{"formula": "low-density amorphous structure of InGaZnO₄ at 4.75 grams per cubic centimetre", "case": "In atom (bonded to 5 O at 2.05 to 2.51 Å), defect-free, quenched sample 1", "xc": "r²SCAN with semicore states", "remark": "such values missed their lab check, which had only other elements; a learned potential made the glass; the sign means little, as η is near 1", "C_Q (e²qQ/h) of ¹¹⁵In [MHz]": -144}
{"formula": "a-SiO₂ with a surface OH coverage of 4.1 per nm²", "case": "MoCl5 adsorbed on a full inhibitor layer of HCOOH (bound by HCOOH + OH* → CHO2* + H2O; 4.1 per nm²), 1.45 nm² cell", "xc": "rev-vdW-DF2//r²SCAN+rVV10", "remark": "not checked against measurements; one patch of a glass that a learned potential made; the slab has a lower form", "E_ads of the molecule (negative = bound) [eV]": -0.81}
{"formula": "clean RuAl(110) surface", "case": "surface Ru atom (bonded to H, 6 Al and 4 Ru; 0.1 Å above the adsorbate-free surface's top heavy atom) beside intact adsorbed Pt(MeCp)Me3, coverage 1.00 per nm²", "xc": "r²SCAN ΔSCF on r²SCAN+rVV10 geometries", "remark": "its lab check passed, but had no case like this; partly dissociated, with a bond stretched by over 18%; at best metastable, as a reacted form is lower", "Ru 3d5/2 core-level shift with respect to the substrate line [eV]": -0.13, "Ru 3d5/2 core-level shift excluding final-state screening, relative to the same line of the substrate [eV]": -0.10, "ΔBE_final(Ru 3d5/2) vs. substrate peak [eV]": -0.03}
{"formula": "Si(100)-(2×1) with two H atoms per dimer, one at each end", "case": "surface Si atom (bonded to H and 2 Si, and to C of the adsorbate; 0.1 Å above the adsorbate-free surface's top heavy atom; one of 2 alike) beside reacted CO (inserted into a surface Si-Si bond), coverage 0.85 per nm²", "xc": "PBEsol ΔSCF on r²SCAN+rVV10 geometries", "remark": "other products may be lower", "E_B(Si 2p3/2) (adsorbate-free surface E_vac = 0, calibrated to one experimental line) [eV]": 104.23, "Si 2p3/2 core-level shift with respect to the substrate line [eV]": 0.24}
{"formula": "a-HfO₂ with a surface OH coverage of 6.7 per nm²", "case": "reaction O-H* + Hf(NMe2)4 → O-Hf(NMe2)3* + HNMe2 (Hf(NMe2)4 = tetrakis(dimethylamido)hafnium) at a full inhibitor layer of trichloro(propyl)silane (bound by Si(nPr)Cl3 + H* → SiC3H7Cl2* + HCl; 2.5 per nm²), 1.19 nm² cell, gas at 10 Pa", "xc": "transition-state theory on r²SCAN+rVV10", "remark": "not checked against measurements; a higher saddle may lie on the way; a surface atom is drawn up, over an unknown barrier; an unconfirmed saddle; one patch of a glass that a learned potential made; with estimated vibrations", "Arrhenius activation energy of the surface reaction starting from the adsorbed state at 250 °C [eV]": 1.88, "log10 of the prefactor of the reaction from the adsorbed state in s⁻¹ at 250 °C": 8.6, "common logarithm of the forward reaction rate coefficient (per second, from the adsorbed state) at 250 °C": -9.5, "log10 of the reactive sticking coefficient at 250 °C": -21.0}
{"formula": "clean TiN(100) surface", "case": "N atom (bonded to 2 H and N, and to Ti of the surface; one of 2 alike) of intact adsorbed N2H4, coverage 0.86 per nm²", "xc": "RPBE ΔSCF on r²SCAN+rVV10 geometries", "remark": "not checked against measurements", "work-function-corrected N 1s BE shift (adsorbate-free surface Φ added) relative to N bonded to 2 H and N in gas-phase N₂H₄ [eV]": -1.86}
{"formula": "the reaction CH3NH2* → CH3NH* + H* on Mo(321)", "xc": "rev-vdW-DF2", "N-H separation at the saddle point for the dissociating bond [angstrom]": 1.37, "rigid-slab imaginary frequency at the first-order saddle point, given as a positive number [cm-1]": 1230, "net Bader charge on the adsorbate in the activated complex [e]": -0.28, "zero-point energy contribution to the forward activation barrier [eV]": -0.18}
{"formula": "adsorbate-free W(110)", "case": "surface W atom (bonded to 10 W, and to C of the adsorbate; 0.1 Å above the adsorbate-free surface's top heavy atom) beside intact adsorbed pyridine, coverage 0.88 per nm²", "xc": "r²SCAN+rVV10", "lower end of the W–W bond-length range [angstrom]": 2.72, "largest bonded W–W distance [angstrom]": 3.24, "W–C(ads) bond length [angstrom]": 2.19}
{"formula": "amorphous In-Ga-Zn-O (In:Ga:Zn = 4:1:1)", "case": "Zn atom (neighbours O at 1.91, 1.91 and 2.06 Å; H at 1.64 Å; nearest metal Ga at 3.01 Å; 1.64 Å from the defect) at an O vacancy holding one H (charge -1; as H on metal; the missing O was bonded to 3 In and 1 Zn; nearest metals Ga at 1.7 Å, In at 1.7 Å, In at 2.5 Å, In at 2.9 Å and Zn at 3.2 Å)", "xc": "DFT-r2SCAN", "remark": "such values missed their lab check; a learned potential made the glass; metals trap two of the electrons, and in HSE06 such forms are almost never as stable as charge +1; the sign means little, as η is near 1", "electric quadrupole interaction constant C_Q(⁶⁷Zn) [MHz]": -18.3, "η_Q": 0.95}
{"formula": "CH3CH(CH3)NCCH2 adsorbed on Ni/Si-terminated NiSi(111)", "xc": "r²SCAN+rVV10//rev-vdW-DF2", "remark": "the same calculation in rev-vdW-DF2 missed its lab check", "E_ads (negative if bound) [eV]": -3.00, "formation energy (gas-phase references: CH₄, NH₃, H₂) [eV]": 3.89}
{"formula": "wurtzite AlN with Lu on 8.33% of the cation sites", "case": "(0001) film at +1% biaxial strain, one quasi-random Al44Lu4N48 cell, lowest unconstrained path found for polarization reversal in 48 formula units", "xc": "HSE06 on r²SCAN+rVV10 geometries", "computed bandgap energy (at the transition state) [eV]": 4.62}
{"formula": "gaseous ZrF(OH)3⁺", "case": "doublet, cation of: fluorotrihydroxozirconium", "xc": "ωB97X-D3(BJ)", "maximum O-Zr-O angle [°]": 118}
{"formula": "ferroelectric LiTaO3", "sg": "R3c", "case": "interstitial Ar, with the pure elements as reservoirs", "xc": "rev-vdW-DF2 with HSE06 band edges", "remark": "a lower state may be missing; the guest may have taken a host atom's site; not checked against measurements", "formation energy with the Fermi level at midgap [eV]": 4.61, "preferred defect charge q with the electron chemical potential at mid-gap [e]": 0.00}
{"formula": "conversion of [Sn(OH)₄(H₂O)₂] to [Sn(C₂H₃O₂)(OH)₃(H₂O)₂] in water with uptake of C₂H₄O₂ and release of H₂O", "case": "ligand, in any protonation state: acetate", "xc": "ωB97M-V/C-PCM//B3LYP-D4 with no outer waters", "remark": "not checked against measurements, and ωB97M-V/SMD's mean absolute error on binding constants is 8.1 log units", "logarithmic equilibrium constant log K at 25 °C": 2.1}
{"formula": "the reaction Ru(CH3C(CH)CHC(CH2)CH3)(EtCp)* → Ru(EtCp)* + CH3C(CH)CHC(CH2)CH3* on Ru(10-15)", "xc": "harmonic transition-state theory on rev-vdW-DF2", "remark": "this method missed its lab check on barriers; no saddle, as the path falls straight to the products", "log₁₀ of the forward rate constant k_f (s⁻¹) at 200 °C": 2.2, "log₁₀ of the forward rate constant k_f (s⁻¹) at 300 °C": 4.0, "log₁₀ of the forward rate constant k_f (s⁻¹) at 400 °C": 5.3, "log10 k_b (s⁻¹ per site, unit coverages) at 300 °C": -1.7}
{"formula": "Zr-for-Al substitution at the Σ5 (210)[001] symmetric tilt grain boundary in NiAl of CsCl type", "case": "one solute atom per 0.73 nm²", "xc": "DFT-r2SCAN", "remark": "not checked against measurements; the host has moments that may be an artifact", "ΔW_sep per solute atom (Rice-Wang), solute at the most stable site of either fracture surface, negative for embrittlement [eV]": 0.39, "W_sep(segregated) − W_sep(clean), solute at the lowest-energy site on either fracture surface [J m-2]": 0.09, "free surface segregation energy E_seg (bulk NiAl substitutional reference, solute in its lowest-energy site on either fracture surface, exothermic negative) [eV]": -1.08}
{"formula": "the aqueous cleavage of the Si-N bond of Si(NHSiH3)(OSiH3)(OH)-NHSiH3 (a cluster model of silicon oxynitride) by water (helped by H3PO4)", "case": "3 further explicit waters, etchant at 1 mol/L, associative path", "xc": "LC-ωPBE-D3(BJ)/SMD//B3LYP-D4", "remark": "this method missed its lab check; ωB97M-V's Si-N barriers are far below those from measured etch rates", "Gibbs free energy barrier at 25 °C (largest rise from the reactants or any preceding minimum) [kJ mol⁻¹]": 52.2, "log10 of the Eyring rate constant per bond (s⁻¹) at 25 °C and 1 M etchant": 3.6}
{"formula": "orthorhombic Y₄C₅", "sg": "Pbam", "case": "r2SCAN structure, axes c < a < b", "xc": "r²SCAN + Boltzmann transport with a constant mean free path", "remark": "this method missed its lab check", "single-band carrier concentration at 295 K from the absolute value of the mean R_H [×10²² cm⁻³]": 4.13, "Hall mobility per nanometre of carrier mean free path (T = 295 K) [cm²/(V s)]": 0.713}
{"formula": "the gas-phase reaction SeH(OtBu) → SeH(OH) + Me2C=CH2", "xc": "CCSD(T)//PBE0-D3(BJ)", "remark": "not checked against measurements", "one-step enthalpic barrier at 298 K [kJ mol⁻¹]": 227.8}
{"formula": "Rh(acac)(cod) adsorbed on Rh(111) precovered with 1.3 acac per nm²", "case": "1.57 nm² cell, acac: acetylacetonate, cod: 1,5-cyclooctadiene", "xc": "optB88-vdW//rev-vdW-DF2", "remark": "the same calculation in rev-vdW-DF2 missed its lab check on clean surfaces", "E_ads (negative if bound) [eV]": -2.54, "E_ads − E_ads(clean surface), positive if weaker [eV]": 0.20}
{"formula": "bare CoSi2(111), ending in a Si-Co-Si trilayer", "case": "surface Si atom (bonded to 3 Co and 2 Si, and to Cl and Ta of the adsorbate; level with the adsorbate-free surface's top heavy atom) beside reacted TaCl5 (split into Cl3Ta (on Co and Si), Cl (on Si) and Cl (on Co and Si)), coverage 0.91 per nm²", "xc": "r²SCAN ΔSCF on r²SCAN+rVV10 geometries", "remark": "its lab check passed, but had no case like this; other products may be lower", "Fermi-referenced Si 2p3/2 XPS binding energy calibrated to a single measured peak [eV]": 99.65, "Si 2p3/2 core-level shift with respect to the substrate line [eV]": 0.26, "Si 2p3/2 core-level shift excluding final-state screening, relative to the same line of the substrate [eV]": 0.22, "ΔBE_final(Si 2p3/2) vs. substrate peak [eV]": 0.04}
{"formula": "gaseous OsO3F2⁺", "case": "doublet, cation of: difluorotrioxoosmium", "xc": "ωB97X-D3(BJ)", "least positive Hirshfeld spin population of any oxygen atom": -0.07, "maximum Hirshfeld net spin (α − β) at any one oxygen centre": 0.90, "least positive Hirshfeld spin population of any fluorine atom": -0.06, "maximum Hirshfeld net spin (α − β) at any one fluorine centre": -0.01}
{"formula": "Ge dangling bond back-bonded to three Si atoms near the SiO₂/relaxed Si₀.₇₅Ge₀.₂₅(001) interface", "case": "0.5 Å into the Si0.75Ge0.25 from interface 2, total charge 0, reaction: Ge• + H2 → Ge-H + H", "xc": "r²SCAN+rVV10", "remark": "one path at one site in one model; the released atom ends up bonded, not free; the reactants have a lower arrangement; the same calculation in HSE06 missed its lab check", "E_IS − E(DB⁰) − E(H₂, gas) [eV]": 0.68}
{"formula": "monoclinic gallium sesquioxide", "case": "Mo_Ga, on the 4i site with 4 O neighbours at a mean 1.85 Å", "xc": "DD-RSH-CAM", "full width at half maximum of the emission band at room temperature for electron capture at charge +3 [eV]": 0.82}